DFT results

DFT-r2SCAN gives the O<sub>As</sub>–Be<sub>Ga</sub> complex in cubic GaAs (charge 0, C3v symmetry, local vibrational mode: the 2nd highest of 3, 2-fold degenerate) a fraction of the mode's kinetic energy localized on the defect's O atom of 0.92, a kinetic energy fraction of the mode localised on the largest contributor of the 3 Ga neighbours at 2.02 Å from the defect O of 0.02, a kinetic energy fraction of the mode localized on the 2nd largest contributor of the 3 Ga neighbors at 2.02 Å from the defect O of 0.02 and a 3rd largest fractional contribution to the mode kinetic energy among the 3 Ga neighbors 2.02 Å away from the O of the defect of 0.02.
harmonic transition-state theory on r2SCAN+rVV10//rev-vdW-DF2 gives the reaction Ru(dmbd)(CO)3* → Ru(CH3C(CH2)C(CH2)CH2)(CO)3* + H* on Al-terminated RuAl(100) precovered with 16.1 H per nm² (1.61 nm² cell, dmbd: 2,3-dimethylbutadiene) (remark: the same calculation in rev-vdW-DF2 missed its lab check on clean surfaces' barriers; may be too fast, as any rise to the separated fragments isn't counted) a log₁₀ of the forward rate constant k<sub>f</sub> (s⁻¹) at 200 °C of 2.3, a log₁₀ of the forward rate constant k<sub>f</sub> (s⁻¹) at 300 °C of 4.1, a log₁₀ of the forward rate constant k<sub>f</sub> (s⁻¹) at 400 °C of 5.4 and a log10 of the reactive sticking coefficient at 300 °C, neglecting site blocking by the layer of 0.0.
HSE06 on r2SCAN geometries gives a Zn atom (bonded to 4 O; 3.36 Å from the defect) at an O vacancy holding two H (charge 0; as two H on metals; the missing O was bonded to 1 Ga and 3 Zn; nearest metals Ga at 1.7 Å, Zn at 2.2 Å, Zn at 2.4 Å, Zn at 2.5 Å and Zn at 3.3 Å) in amorphous Ga-Zn mixed oxide with a molar Ga-to-Zn ratio of 1:2 (remark: such values missed their lab check; a learned potential made the glass; includes a lasting rearrangement of the glass) a zinc-67 quadrupolar coupling C_Q of 25.6 MHz.
harmonic transition-state theory on RPBE//rev-vdW-DF2 predicts that Si<sub>3</sub>H<sub>8</sub>* → SiH<sub>3</sub>SiHSiH<sub>3</sub>* + H* on Co/Si-terminated CoSi(100) with 3.2 Me-amd per nm² (1.56 nm² cell, Me-amd: N,N'-dimethylacetamidinate) (remark: it may split as it lands; the layer has a lower arrangement that the search missed; the barrier may be far too high, as the path may not begin at the reactant's lowest pose; the reactant is unbound in this method, so this means little) has a log₁₀ of the forward rate constant k<sub>f</sub> (s⁻¹) at 200 °C of -15.2, a log₁₀ of the forward rate constant k<sub>f</sub> (s⁻¹) at 300 °C of -10.6 and a log₁₀ of the forward rate constant k<sub>f</sub> (s⁻¹) at 400 °C of -7.4.
DFT (LDA) predicts that polar orthorhombic (Pca21) HfO<sub>2</sub> with Ba on 3.12% of the cation sites and Ta on 6.25% of the cation sites (fully relaxed, one Hf<sub>29</sub>Ta<sub>2</sub>BaO<sub>64</sub> special quasirandom structure (SQS), single-domain, x_1 along the long axis and x_3 along P, with P referenced to fluorite) (remark: not checked against measurements) has an e33 piezoelectric coefficient of -1.57 C m⁻², an e31 piezoelectric coefficient of -1.48 C m⁻², an e32 piezoelectric coefficient of -1.43 C m⁻², an e15 piezoelectric coefficient of -0.14 C m⁻² and an e24 piezoelectric coefficient of 0.78 C m⁻².
DFT-HSE06 predicts that the H<sub>i</sub>–Mg<sub>Hf</sub> complex in ordered Hf<sub>0.5</sub>Zr<sub>0.5</sub>O<sub>2</sub> (Pc, monoclinic) (total magnetic moment 1 μB for q = -2 and 0 μB for q = -3) (remark: one charge is never the lowest (negative U); the pair isn't bound at some charges; one vibration describes it poorly; the host also self-traps holes; such values missed their lab check) has a free-to-bound emission linewidth at 0 K (hole capture in charge state -3) of 0.50 eV.
DFT-r2SCAN gives Si_Ga at the P core of the 30° Shockley partial dislocation in GaP (F-43m, cubic) (Burgers vector 1/6⟨112⟩, line along ⟨110⟩, glide plane (111), core structure: glide set, with its core atoms paired along the line, one defect per 15.4 Å of line) (remark: this method missed its lab check in Si; the core shifts or is rebuilt, so it depends on the defects' spacing; includes the potential of a charged line, which depends on the cell) a segregation energy from the bulk (charge state +1) to the dislocation core (charge state -1), Fermi level at mid-gap, sign chosen so that positive means attraction of 0.54 eV and a binding energy to the dislocation in charge state +1 (positive = attractive) of 0.08 eV.
r2SCAN with semicore states predicts that an In atom (bonded to 6 O at 2.11 to 2.53 Å) in a-In–Ga–Zn–O with cation ratio In:Ga:Zn = 3:2:1 (quenched, defect-free, sample ID 4) (remark: such values missed their lab check, which had only other elements; a learned potential made the glass) has a C_Q(¹¹⁵In) of 206 MHz.
RPBE on r2SCAN geometries gives Sn substituting for Ni in amorphous Ni<sub>50</sub>Zr<sub>50</sub> (averaged over sites) (remark: not checked against measurements; a learned potential made the glass; some hops differ from the host atom's; only 2 sites gave a value; sites were chosen for an easy hop of the host's atom) a vacancy binding energy, E<sub>b</sub>, with a neighbouring Ni vacancy (positive if attractive) of 0.37 eV.
r2SCAN+rVV10 gives a 5-layer stack of InSe in AbbA BccB AbbA CaaC AbbA stacking (sites lettered from the bottom, anions in capitals) (remark: not checked against measurements) a valence band edge relative to the vacuum level above the top surface (at 0.09 of the distance from Γ to M) of -5.673 eV, a VBM weight on layer 1 from the bottom of 10 %, a VBM weight on layer 2 from the bottom of 23 %, a VBM weight on layer 3 from the bottom of 31 %, a VBM weight on layer 4 from the bottom of 25 % and a VBM weight on layer 5 from the bottom of 10 %.
DFT-HSE06 gives Zn on Si's site next to Zn on Si's site in diamond cubic Si (Fd-3m) (in its lowest form at each charge) (remark: the spin is unsure) a (0/-1) thermodynamic transition level above the valence band edge of 0.33 eV, a pressure coefficient of the (0/-1) transition level relative to the valence band maximum of 1 meV/GPa and a pressure derivative of the (0/-1) level depth below the conduction-band minimum of -19 meV/GPa.
PBEsol on HSE06 geometries gives the Ta<sub>Zr</sub>–Sc<sub>Zr</sub> complex in monoclinic ZrO<sub>2</sub> (charge +1, spin 1/2, about C1 symmetry, nucleus: Sc with 7 O at 2.06 to 2.27 Å, part of the defect, 2.14 Å from the atom with the most spin) (remark: transition-metal guests' couplings missed their lab check) a Fermi contact hyperfine coupling of ⁴⁵Sc of -9.15 MHz and an axial anisotropic part b of the scandium-45 hyperfine tensor (A∥ = a + 2b) of 0.26 MHz.